{"compound": "Zr3Ta3In2", "space_group": "I4mm", "method": "r²SCAN", "density [g/cm³]": 10.54, "mean distance to the nearest neighbour [Å]": 2.937, "lattice constant a [Å]": 4.967, "lattice constant c [Å]": 13.36, "mean distance from the Zr site to its 9 nearest neighbours [Å]": 3.022}
{"compound": "MgIn2CdCl6", "space_group": "R3", "method": "GGA-PBEsol", "density [g/cm³]": 3.809, "mean distance to the nearest neighbour [Å]": 2.631, "lattice constant a [Å]": 7.137, "lattice constant c [Å]": 17.17, "mean distance from the Mg site to its 6 nearest neighbours [Å]": 2.490}